Simulation summary

Calculations on wurtzite GaN alloyed with Sr and Sn at 16.7% and 16.7% of the cation sites, respectively (stress-free, Ga<sub>32</sub>Sr<sub>8</sub>Sn<sub>8</sub>N<sub>48</sub> SQS supercell, one configuration, monodomain) with r²SCAN+rVV10 (remark: this method missed its lab check; the gap is narrow, which makes responses unsure; linear only in small strains) yield a piezoelectric charge coefficient (d31) of -2.7 pm/V and a piezoelectric charge coefficient (d15) of -5.8 pm/V.